According to r2SCAN, ZnPtRhHf in #119 has a density of states N(E) averaged over approximately E$_F$ ± 0.4 eV of 0.280 states/eV per atom.